CaMg$_{5}$P$_{4}$ [P$\bar{3}$m1, trigonal], +2.4% (0001) biaxial strain
functional: HSE
volume: 21 Å³/atom